First-principles data

Tl2Sc2USe6 (C2/m) by r²SCAN+rVV10 → conduction-band effective mass 2.90 mₑ
Li2NiMn2TiO8 (C2/m) by r²SCAN+U → conduction-band effective mass 2.90 mₑ
LiAgP2S6 (C2/c) by r2SCAN → conduction-band effective mass 1.50 mₑ
Co2OF3 (Imma) by r²SCAN+U → conduction-band effective mass 6.60 mₑ
MgCrSi2O6 (C2/c) by r²SCAN+U → conduction-band effective mass 4.60 mₑ
BaSrB2O5 (P2_1/c) by r2SCAN → conduction-band effective mass 0.51 mₑ
C15H19NO (P-1) by r²SCAN+rVV10 → conduction-band effective mass 6.50 mₑ
Cs2PaI2Cl4 (I4/mmm) by r²SCAN+rVV10 → conduction-band effective mass 8.30 mₑ
C17H8Br2F4O2 (P-1) by r²SCAN+rVV10 → conduction-band effective mass 4.20 mₑ
C14H22O4 (P2_1) by r²SCAN+rVV10 → conduction-band effective mass 2.10 mₑ
C9H10AsNO4 (P-1) by r²SCAN+rVV10 → conduction-band effective mass 4.20 mₑ
CaGeN2 (Pna21) by r2SCAN → conduction-band effective mass 0.33 mₑ
CsAlBr4 (Pnma) by r²SCAN+rVV10 → conduction-band effective mass 0.39 mₑ
Mg2Mn3O8 (P6_3mc) by r²SCAN+U → conduction-band effective mass 1.50 mₑ
Na3CoCr3O8 (R-3m) by r²SCAN+U → conduction-band effective mass 2.10 mₑ
C30H38N4O6S2 (P-1) by r²SCAN+rVV10 → conduction-band effective mass 6.90 mₑ
C6H6MnN4S2 (P21/c) by r²SCAN+rVV10 → conduction-band effective mass 13.00 mₑ
RbNbV2O8 (Pnma) by r2SCAN → conduction-band effective mass 2.60 mₑ
dioptase (CuSiO3·H2O) by r2SCAN → conduction-band effective mass 41.00 mₑ
Ca2Ag3Cl8 (C2/m) by r²SCAN+rVV10 → conduction-band effective mass 4.90 mₑ
C6H12N2S2 (P2_1/c) by r²SCAN+rVV10 → conduction-band effective mass 2.40 mₑ
Fr2Np3O8(TeO3)2 (P-1) by r2SCAN → conduction-band effective mass 15.00 mₑ
CsRbAuH3 (P6_3/mmc) by r2SCAN → conduction-band effective mass 0.78 mₑ
Li4Pa3Se8 (R-3m) by r²SCAN+rVV10 → conduction-band effective mass 40.00 mₑ